Computed values

Pd5Cu5B2 (#216); DFT (r2SCAN); magnetic moment per atom: 0.0 Bohr magnetons per atom
PtSe (P42/mmc); r2SCAN+D4; B0: 122 GPa
Ti2VB4C (#166); DFT (r2SCAN); V/N: 9 Å³ per atom
Ho14Ni3Ga3 (P42/nmc); DFT (r2SCAN); ρ: 9.04 g cm⁻³; energy above the convex hull of competing phases: 5 meV/atom; Fermi-level density of states: 0.55 per eV per atom
CoPdCu2 (#187); DFT (r2SCAN); magnetic moment per atom: 0.5 Bohr magnetons per atom
bismuth orthoborate (#167); hybrid DFT (HSE06); calculated smallest valence-to-conduction band separation at the same k-point: 4.45 eV
In4Te2S (#10); r2SCAN+rVV10; shear modulus: 16 GPa; tensile modulus: 41 GPa
SrNi7Al6O18 (#2), temperature: 300; hybrid DFT (HSE06); τ_4ph⁻¹/τ_tot⁻¹ for heat-carrying phonons at T = 300 K (HSE06, Boltzmann equation): 7.9 %; phonon mean free path at 50% cumulative lattice thermal conductivity at 300 K (BTE, HSE06): 11.2 nm
BeSiB2S6 (#5); MPB, on r2SCAN+rVV10 with the gap of HSE06; shortest wavelength with anomalous dispersion in a waveguide: 604 nm
Sm7Mn9O28 (#6), temperature: 300; Boltzmann equation in r2SCAN+U (remark: without scattering by spins); κl,avg at T = 300 K from r²SCAN+U: 1.85 W/(m·K); lattice thermal conductivity along the least conductive direction at 300 K (BTE, r2SCAN+U): 1.72 W/(m·K); lattice thermal conductivity anisotropy κ_max/κ_min at 300 K (r2SCAN+U, BTE): 1.18
O3-Na3Ni2SbO6; r2SCAN+U; B0: 119 GPa
Mo3C2 (#58); DFT (r2SCAN); magnetic moment per atom: 0.0 Bohr magnetons per atom